Computed values

* α-cristobalite SiO2(101) with a single-silanol density of 4.9 nm⁻², reaction In-O-H* + InMe3 → In-O-InMe2* + CH4 (next cycle's ligand exchange; following O-H* + InMe3 → O-InMe2* + CH4 and then O-InMe2* + H2O → O-InMe(OH)* + CH4 and then O-InMe(OH)* + H2O → O-In(OH)2* + CH4; the grafted In is bonded to one O and one OH of the surface), 1.63 nm² cell: HSE06-D3(BJ)//r2SCAN+rVV10 (remark: r2SCAN+rVV10 missed its lab check on barriers; the reference surface relaxed to a lower form; the starting fragment isn't quite the equation's) E_act (adsorbed reactants → TS) 0.80 eV, relative energy of the TS (separated reactants = 0) -0.07 eV, overall kinetic barrier (largest E_later − E_earlier over all pairs of states, counting desorption) 0.80 eV
* bare Si(001)-2×1, reaction GeH3C4H9(g) → GeH2C4H9* + H* (dissociative adsorption) at neighbouring atoms of two dimers in one row (bare Si and bare Si), 2.36 nm² cell: HSE06-D3(BJ)//r2SCAN+rVV10 (remark: r2SCAN+rVV10 missed its lab check on barriers; a state with two lone dangling bonds may have a lower, spin-polarized form) E_act (adsorbed reactants → TS) 0.47 eV, relative energy of the TS (separated reactants = 0) -0.51 eV, reverse activation energy 2.01 eV, overall energy barrier (largest rise from any state to a subsequent one) 0.47 eV
* otherwise clean GaAs(110), reaction AsH3(g) + Cl* → AsH2* + HCl(g) (exchange with a surface group; the molecule's H atom bonds to the surface group's Cl atom, and the rest of the molecule stays on the surface) at a surface Ga atom, a neighbouring As bears H, 1.35 nm² cell: r2SCAN+rVV10 (remark: not checked against measurements; the barrier may be largely the molecule's release from another site) barrier height referenced to the adsorbed state 1.38 eV, saddle-point energy relative to the separated reactants 0.50 eV, reverse barrier height with respect to the products in their adsorbed state 0.01 eV, overall kinetic barrier for reaction and desorption (largest cumulative climb between any state and a later one) 1.75 eV
* 2×1-reconstructed Ge(001), otherwise H-terminated, reaction SiH2Br2(g) → SiH2Br* + Br* (dissociative adsorption) at the two atoms of one dimer (bare Ge and bare Ge), 2.56 nm² cell: HSE06-D3(BJ)//r2SCAN+rVV10 (remark: r2SCAN+rVV10 missed its lab check on barriers; a barrierless path may exist) barrier height referenced to the adsorbed state 0.16 eV, saddle-point energy relative to the separated reactants -0.46 eV, reverse activation energy 1.52 eV, overall energy barrier (largest rise from any state to a later one) 0.16 eV
* (-111) crystal plane of beta-phase ZrF4, as a surface, ligand transfer F* + SOCl2 → Cl* + SOFCl, which hands Cl to a top Zr atom (originally bonded to 6 F), 1.80 nm² cell: HSE06-D3(BJ)//r2SCAN+rVV10 (remark: r2SCAN+rVV10 missed its lab check on barriers; the barrier may be largely the molecule's release from another site) E(TS) − E(adsorbed state) 1.59 eV, transition-state energy vs. reactants at infinite separation 0.82 eV, energy barrier of the back reaction from the adsorbed products 0.04 eV
* a-Si3N4 with 4.3 NH2/nm² and 4.3 NH/nm², etch step (*N)SiF3 + HCl(g) → *NH + SiClF3(g) (HCl breaking the last Si-N back bond; once the site has reacted with 2 HF), at the Si that starts bonded to F at 1.57, F at 1.58, F at 1.59 and N at 1.68 Å, whose 1.68 Å bond breaks, 1.16 nm² cell: r2SCAN+rVV10 (remark: this method missed its lab check on barriers; a higher saddle may lie on the way; a proton is already shared or passed in the adsorbed state; its edge-sharing tetrahedra may be unusually reactive; one patch of a glass that a learned potential made; one site of one small amorphous model; the reference surface relaxed to a lower form; the surface is metastable, as it has a lower form) E_act (adsorbed reactants → TS) 3.23 eV
* amorphous SiO2 with one OH group per six Si atoms (Si36O75H6 model), reaction Si-O + HBr → Si-Br + H-O of one molecule with one Si-O bond, at the bond with the lowest transition state found: r2SCAN+rVV10 (remark: barely checked against measurements; the glass is a bond-switching model; probably about 0.2 eV too low, to judge by coupled cluster on molecules; a higher saddle may lie on the way) activation energy E_a from the lowest-energy pre-reaction state at the bond 1.13 eV
* amorphous Si2N2O terminated with 1.7 NH2, 3.4 OH and 3.4 NH groups per nm², etch step (*N)(*O)2Si(NH2) + HF(g) + H2O(g) → (*N)(*O)2SiF + H2O(g) + NH3(g) (HF replacing NH2, with H2O as the proton's relay), at the Si that starts bonded to O at 1.63, O at 1.64, N at 1.71 and N at 1.72 Å, whose 1.71 Å bond breaks, 1.18 nm² cell: HSE06-D3(BJ)//r2SCAN+rVV10 (remark: r2SCAN+rVV10 missed its lab check on barriers; its edge-sharing tetrahedra may be unusually reactive; one patch of a glass that a learned potential made; one site of one small amorphous model; the surface is metastable, as it has a lower form) E_act (adsorbed reactants → TS) 0.78 eV
* LiF(100), ligand transfer F* + Ga(CH3)3 → CH3* + GaF(CH3)2, which hands CH3 to a top Li atom (originally bonded to 5 F), 1.18 nm² cell: rev-vdW-DF2//r2SCAN+rVV10 (remark: r2SCAN+rVV10 missed its lab check on barriers; no saddle was found; the ligand ends on another atom) E(TS) − E(adsorbed state) 2.77 eV
* fluorinated w-ZnO(0001) bearing 5.6 bridging F per nm², etch step *ZnF + *O + HF(g) + H2O(g) → *ZnF-F + *O-H + H2O(g), where F is shared with Zn and Zn (HF splitting its H-F bond over ZnF and O, with H2O as the proton's relay), at a site with one O that starts bonded to Zn at 1.94, Zn at 2.01, Zn at 2.04 and Zn at 2.05 Å, 1.08 nm² cell: r2SCAN+rVV10 (remark: not checked against measurements; a barrierless path may exist; a higher saddle may lie on the way; the barrier may be largely the molecule's release from another site; the polar slab has an unscreened field; the saddle covers only a later part of the step) E_act (adsorbed reactants → TS) 1.01 eV, relative TS energy (separated reactants = 0) -1.20 eV, overall barrier height (greatest energy of any state above any preceding one, desorption steps included) 1.19 eV
* otherwise clean Ge(001)-2×1, reaction CH3* + H* → CH4(g) (recombinative desorption) at the two atoms of one dimer (Ge-CH3 and Sn-H), 2.56 nm² cell: rev-vdW-DF2//r2SCAN+rVV10 (remark: r2SCAN+rVV10 missed its lab check on barriers; the surface rearranged as it relaxed) activation barrier 1.55 eV, reverse barrier height with respect to the products in their adsorbed state 1.55 eV
* chlorinated monoclinic HfO2(-111), with 9.2 Cl per nm², ligand transfer Cl* + Hdmae → dmae* + HCl (dmae = 2-dimethylaminoethoxide), which hands dmae to a top Hf atom (originally bonded to 4 O and 3 Cl), 1.31 nm² cell: ωB97M-V//r2SCAN+rVV10 (remark: r2SCAN+rVV10 missed its lab check on barriers; a lower path may exist; includes the strain of a crowded layer) E(TS) − E(adsorbed state) 1.58 eV, transition-state energy vs. reactants at infinite separation 0.76 eV, overall barrier height with desorption, max(E_j − E_i) for state j after state i 1.58 eV
* AlN (10-10) surface, otherwise clean, reaction Ga(CH3)3(g) + NH2* → NH(Ga(CH3)2)* + CH4(g) (exchange with a surface group; the two bonds swap partners) at a surface Al atom, a neighbouring N bears H, 1.23 nm² cell: rev-vdW-DF2//r2SCAN+rVV10 (remark: not checked against measurements; other bonds change too; the reference surface relaxed to a lower form; the surface rearranged as it relaxed) transition-state energy relative to an intermediate 1.73 eV, saddle-point energy relative to the separated reactants -0.98 eV, barrier for the back reaction out of an intermediate 1.64 eV
* hydroxylated h-La2O3(0001) with 10.0 OH/nm², reaction O-H* + AlEt3 → O-AlEt2* + C2H6 (first ligand exchange), 1.20 nm² cell: RPBE//r2SCAN+rVV10 (remark: r2SCAN+rVV10 missed its lab check on barriers) barrier height referenced to the adsorbed state 0.82 eV, saddle-point energy relative to the separated reactants -0.01 eV, reverse barrier height with respect to the products in their adsorbed state 2.15 eV
* 2×1-reconstructed diamond(001) surface, otherwise fully H-terminated, reaction H(g) + F* → HF(g) (abstraction by a radical) at a surface C atom, a neighbouring C bears H, 1.01 nm² cell: ωB97M-V//r2SCAN+rVV10 with a CCSD(T) cluster correction (remark: r2SCAN+rVV10 missed its lab check on barriers) barrier height referenced to the adsorbed state 1.28 eV, saddle-point energy relative to the separated reactants 1.28 eV, reverse barrier height with respect to the products in their adsorbed state 2.33 eV, overall kinetic barrier for reaction and desorption (largest cumulative climb between any state and a later one) 1.28 eV
* amorphous Al2O3 film surface carrying 7.2 fluorine atoms per nm², ligand transfer F* + Zn(CH3)2 → CH3* + ZnF(CH3), which hands CH3 to a top Al atom (originally bonded to 2 O and 2 F), 1.11 nm² cell: ωB97M-V//r2SCAN+rVV10 (remark: r2SCAN+rVV10 missed its lab check on barriers; one patch of a glass that a learned potential made; the surface is metastable, as it has a lower form) E(TS) − E(adsorbed state) 0.53 eV, transition-state energy vs. reactants at infinite separation -0.10 eV, energy barrier of the back reaction from the adsorbed products 0.92 eV
* clean InSb (110), reaction Zn(CH3)2(g) → ZnCH3* + CH3* (dissociative adsorption; ZnCH3 goes to the Sb atom and CH3 to the In atom) at two bonded surface atoms (bare In and bare Sb), 1.80 nm² cell: rev-vdW-DF2//r2SCAN+rVV10 (remark: r2SCAN+rVV10 missed its lab check on barriers; a lower path may exist) barrier height referenced to the adsorbed state 0.60 eV, saddle-point energy relative to the separated reactants 0.09 eV, reverse activation energy 0.74 eV, overall energy barrier (largest rise from any state to a later one) 0.60 eV
* clean Pt(111), reaction MoF6 → MoF5* + F* (dissociative adsorption), 1.07 nm² cell: r2SCAN+rVV10 (remark: this method missed its lab check on barriers; a structure isn't fully relaxed; its electronic state is in doubt; no saddle was found) barrier height referenced to the adsorbed state 0.78 eV, overall energy barrier (largest rise from any state to a later one) 0.78 eV
* bare TiN(100) surface, reaction Ta(NtBu)(NEt2)3 → Ta(NtBu)(NEt2)2* + NEt2* (dissociative adsorption), 1.16 nm² cell: RPBE//r2SCAN+rVV10 (remark: r2SCAN+rVV10 missed its lab check on barriers; crowded by its periodic images) barrier height referenced to the adsorbed state 1.22 eV, saddle-point energy relative to the separated reactants 3.67 eV, reverse activation energy 0.89 eV, overall energy barrier (largest rise from any state to a later one) 3.67 eV